Crystal & System & Theory & Shortest Sn-Ru contact [Å] & q$_{Bader}$(Sn solute) [e] & Grain boundary expansion relative to the clean boundary, measured along the boundary normal [Å] \\
\hline
Sn at the (11-21)[1-100] symmetric tilt boundary in hexagonal close-packed Ru & substituting for Ru, 2.39 solute atoms per nm² & r2SCAN & 2.59 & 0.64 & 0.07 \\